First-principles data

crystal & space group & method & result \\
\hline
BiSbAs$_{2}$ & Pmc2$_{1}$ & r²SCAN+rVV10 & G 19 GPa; elastic modulus 48 GPa \\
ordered CdTe$_{0.25}$Se$_{0.75}$ & Pmm2 & r²SCAN's bands fitted to HSE06's (with spin-orbit coupling) & E$_{g}$ used (HSE06+SOC) 1.16 eV \\
Cs$_{2}$CdSnTe$_{4}$ & C2/c & HSE06 & mean atomic volume 45 A^3/atom \\
zircon-type lutetium orthophosphate & I4$_{1}$/amd & r²SCAN & magnetic moment 0.0 μB per atom \\